## barium iron silicide BaFeSi3, slab model of the (100) surface, roughly 8 angstroms thick, using the ordered phase's crystallographic axes
PBEsol results
cell length a: 4.242 Å
b-axis lattice constant: 9.919 Å
mean nearest-neighbor separation: 2.492 Å
height difference Δz between the highest and lowest atoms: 6.910 Å

## dysprosium silver antimonide DyAgSb2 (space group P4/nmm)
MS-B86bl results
average DOS within approximately ±0.2 eV of the Fermi level: 0.929 states/eV per atom
spin polarisation near the Fermi level: -67.11 %
maximum atom-resolved spin moment: 4.567 μ_B

## zinc tantalum oxide ZnTa2O6 (space group P42/mnm), point defect Na_Ta, 1/8 substitution
LDA results
remark: doubtful: it includes the strain energy of another functional's geometry
substitution energy: 13.59 eV

## iridium platinum germanide IrPtGe (space group F-43m), point defect Ge_Pt^{0}, 24-atom cell, chemical potentials of the pure elements
LDA results
remark: doubtful
energy of formation: 1.61 eV

## magnesium platinum phosphide Mg2Pt5P2 (space group P4/mmm)
LAK results
volume: 15.8 Å^3/atom

## zirconium palladium silicide ZrPdSi (space group P-62m)
r²SCAN results
average DOS within approximately ±0.2 eV of the Fermi level: 0.403 states/eV per atom

## intermetallic Pt2Al3, slab model of the (11-20) surface, ~8 Å thick
HSE06 results
average DOS within approximately ±0.2 eV of the Fermi level: 0.201 states/eV per atom

## Al5NAs4 (space group Cm)
r²SCAN results
cell length a: 12.68 Å
b-axis lattice constant: 3.842 Å
c-axis length: 9.387 Å

## CsHgBrCl2 (space group P21/m)
HSE06 results
remark: doubtful: it relaxed to a cell whose proportions differ from the given one's by over 8%
volume: 42.6 Å^3/atom

## iridium silicide Ir3Si (space group I4/mcm)
TM results
average DOS within approximately ±0.4 eV of the Fermi level: 0.582 states/eV per atom

## Pd3Ni3GeSi2 (space group P-62m)
PBEsol results
formation energy from the elements: -0.60 eV/atom

## Ge2MgSb7Te14 (space group Cm), distant pair
r²SCAN+rVV10 results
remark: doubtful: the reference from which the result counts may be unsound
E_int of the pair (< 0 for attraction): 0.071 eV

## K2SBrCl5 (space group I4mm)
PET-MAD-S 1.6+D3(BJ) (machine-learned potential) results
VRH shear modulus G: 12.03 GPa
E_VRH: 29.96 GPa
highest Gamma-point phonon wavenumber of the calculated cell: 365.8 cm^-1
formation energy referenced to the Fm-3m phases of K2SCl6 and K2SBr6: 4.119 meV/atom
VRH Poisson's ratio: 0.246
longitudinal sound velocity v_l (polycrystalline): 3.665 km/s

## (0 0 1)-oriented intermetallic CoCu2 surface (space group I4/mmm), 11.0 Å thick
PBEsol results
vacuum work function: 4.71 eV

## TiAl3-type Pd3In (space group I4/mmm), Au substituting for In, 1 in 8
HSE06 results
average DOS within approximately ±0.4 eV of the Fermi level: 0.364 states/eV per atom

## Mg4In3Ga (space group P4/mmm)
PET-OMAD-S (machine-learned potential) results
volume: 21.5 Å^3/atom

## gallium tin antimonide GaSn2Sb (space group I-42d), (1 1 0) slab, 4.5 Å thick
HSE06 results
vacuum work function: 4.30 eV

## RaCuB2O5 (space group C2), Cr substituting for Cu, 1 in 6
r²SCAN results
cell spin magnetic moment: 9 μ_B
maximum atom-resolved spin moment: 3.145 μ_B

## intermetallic Ru2Al3 (space group I4/mmm), point defect Ti_Al (next to 6 Al and 8 Ru), 1/15 substitution
rev-vdW-DF2 results
remark: doubtful: it includes the strain energy of another functional's geometry
substitution energy: -0.44 eV

## α-UB2C, point defect C_B^{0}, 32-atom cell, chemical potentials of the pure elements
PET-OMat-S (machine-learned potential) results
energy of formation: 1.15 eV

## thallium palladium fluoride TlPdF3 (space group Pm-3m)
r²SCAN results
cell length a: 4.273 Å
experiment: a = 4.3 Å (perovskite)

## Ti5Ru6Sb (space group Immm)
PBEsol results
formation energy from the elements: -0.67 eV/atom

## Cd2Hg2ZnS5 (space group Cm), (010) surface, 8.1 Å film
HSE06 results
calculated energy band gap: 2.23 eV

## TeAsCl (space group P3m1)
MS0 results
calculated lowest direct bandgap: 1.271 eV

## barium zirconium phosphide BaZrP2 (space group R-3m), (11-20) slab, 7.8 Å thick
HSE06 results
ionization potential: 3.62 eV

## (1 0 0)-oriented LaNiGeN surface (space group P4/nmm), 3.8 Å thick
optB88-vdW results
vacuum work function: 2.79 eV

## ordered HfS1.5Se0.5 (space group Pm), atomically thin sheet, 2-layer stack
optB88-vdW results
remark: doubtful
ionization potential: 6.31 eV

## (0 0 1)-oriented intermetallic PtPd8Sn2 surface (space group Immm), 17.8 Å thick
r²SCAN results
surface energy per unit area: 1.45 J/m2

## intermetallic CaAu2GaAl (space group P4/nmm)
MACE-MPA-0 (machine-learned potential) results
volume: 20.7 Å^3/atom

## YNi2Al3 (space group P6/mmm), Si substituting for Al (site 1 of 2), 1 in 18
HSE06 results
remark: doubtful: it includes the strain energy of another functional's geometry
substitution energy: 0.01 eV

## LaIrCu (space group C2/m), neutral H interstitial, 36-atom cell
PBEsol results
average DOS within approximately ±0.4 eV of the Fermi level: 0.522 states/eV per atom

## ordered TlOCl0.5Br0.5 (space group Pmm2), atomically thin sheet, 1-layer-thick film
MS1 results
remark: doubtful
ionization potential: 7.58 eV